Formula  Space group  Method  Largest shear thickness coupling k2 [%]  Largest clamped film e31f [C/m²]  Largest harvesting figure [GPa]
Na2MnSiO4  Pc  r²SCAN+U and HSE06  17.9  0.87  12.8
Lu5Y3O12  I2_12_12_1, no. 24  DFT (r2SCAN)  0.0  0.02  0.01
K3SbO3  P2_13, no. 198  DFT (r2SCAN)  0.7  0.07  0.09
NH4V(HPO3)2  Cmc2_1, no. 36  r²SCAN+U+rVV10 and HSE06  4.3  0.16  0.55
InV3O8  P1, no. 1  r²SCAN+U and HSE06  10.5  1.15  9.4
Al5O3N3  Pmm2, no. 25  DFT (r2SCAN)  11.1  0.61  6.8
Gd3InO6  Cmc21  r²SCAN and HSE06  4.5  0.68  3.3
KSnAs  P6_3mc, no. 186  r²SCAN+rVV10 and r²SCAN  1.5  0.14  0.27
Ba3Sr9Al4O16F4  P422, no. 89  DFT (r2SCAN)  0.0  0.06  0.03
Al2GeS  I-42d, no. 122  DFT (r2SCAN)  0.9  0.21  0.4
Pb4Zr3TiO12  Cm, no. 8  DFT (r2SCAN)  55.3  6.29  54.0
BiMg2GaO6  R3  DFT (r2SCAN)  2.3  0.49  2.1
GaGeAsSe  P3m1, no. 156  r²SCAN+rVV10 and r²SCAN  0.2  0.14  0.25
CaYMo2O8  I-4, no. 82  r²SCAN+U and HSE06  1.6  0.62  2.8
SrRhRuO6  P312  PBEsol+U  0.9  0.56  1.0
ZnGa2SiAs4  I-42m  DFT (r2SCAN)  0.4  0.19  0.3